DFT results

Ba4Sr8Ca(0001) surface (space group R-3m), half a plane of Ca termination above Sr by r²SCAN → mean tensile surface stress (τ11 + τ22)/2 0.0 N/m